{"formula": "amorphous ternary oxide containing indium and gallium in a mole ratio of 2 to 1", "case": "O atom (neighbours Ga at 1.80 Å (which has 4 O), Ga at 1.85 Å (4 O), In at 2.24 Å (6 O); 1.92 Å from the defect) at an O vacancy (charge +2; the missing O was bonded to 3 Ga; nearest metals Ga at 2.2 Å, Ga at 2.5 Å, Ga at 2.6 Å, Ga at 2.8 Å and Ga at 3.1 Å)", "xc": "LAK with a full core hole on r2SCAN geometries", "remark": "such values missed their lab check; a learned potential made the glass; the structure isn't a minimum in HSE06", "change in oxygen K-edge X-ray absorption onset energy from that of the same atom without the defect [eV]": 0.69, "shift of the intensity-weighted mean energy of the O K-edge absorption vs. the same atom with the defect absent [eV]": 0.21}
{"formula": "amorphous indium gallium zinc oxide with an atomic ratio of In:Ga:Zn = 2:3:1", "case": "O atom (neighbours Ga at 1.85 Å (which has 4 O), Zn at 2.02 Å (4 O), Ga at 2.15 Å (6 O), In at 2.17 Å (5 O); 3.77 Å from the defect) at an O vacancy (charge +2; the missing O was bonded to 1 In, 2 Ga and 1 Zn; nearest metals In at 2.0 Å, Ga at 2.0 Å, Zn at 2.2 Å, Ga at 2.4 Å and Ga at 3.4 Å)", "xc": "r2SCAN with half a core hole", "remark": "such values missed their lab check; a learned potential made the glass; includes a lasting rearrangement of the glass", "change in oxygen K-edge X-ray absorption onset energy from that of the same atom without the defect [eV]": 0.94, "shift of the intensity-weighted mean energy of the O K-edge absorption vs. the same atom with the defect absent [eV]": -0.16}